First-principles data

crystal, theory, remark, ρ (insulator) [g/cm³], insulator ε_∞
amorphous Si0.6Lu0.4O1.8 on 4H-SiC, r2SCAN, a learned potential made the glass, 4.801, 2.658
amorphous La0.7B0.3O1.5 on GaAs, r2SCAN, a learned potential made the glass; this method failed its lab check, 5.440, 3.713
interface between Lu0.8Si0.2O1.6 and GaN, r2SCAN, a learned potential made the glass, 7.930, 3.351
interface between B0.9Ti0.1O1.55 and single-layer MoS2, r2SCAN, a learned potential made the glass; this method failed its lab check, 1.670, 2.120
amorphous P2O5 on GaN, r2SCAN, a learned potential made the glass, 1.923, 1.993
amorphous P2O5 on Si, r2SCAN, a learned potential made the glass; this method failed its lab check, 1.923, 1.993
interface between Ge0.6Mg0.4O1.6 and GaN, r2SCAN, a learned potential made the glass, 3.734, 2.786
interface between Tm0.7Al0.3O0.91N0.39 and GaN, r2SCAN, a learned potential made the glass, 7.761, 4.187
interface between Dy0.7Hf0.3O1.65 and 4H-SiC, r2SCAN, a learned potential made the glass, 8.387, 3.843
interface between Al0.5Ti0.5O1.5N0.17 and 3C-SiC, r2SCAN, a learned potential made the glass; this method failed its lab check, 3.185, 3.924
interface between P0.6Al0.4O2.1 and GaN, r2SCAN, a learned potential made the glass, 2.137, 2.066
interface between SiO0.44N1.04 and single-layer WSe2, r2SCAN, a learned potential made the glass; this method failed its lab check, 2.609, 3.225